Calculated properties

DFT-r2SCAN run on indium-vacancy–hydrogen complex near the interface of an amorphous Al2O3 film on amorphous In3GaZn2O8, distance from interface 1 into the amorphous In3GaZn2O8: 2.3 Å (remark: one site in one model; not checked against measurements) finished: Eb(H) referenced to H interstitial 5.3 Å inside a-In3GaZn2O8, bound > 0, EF = midgap of a-In3GaZn2O8 = 0.45 eV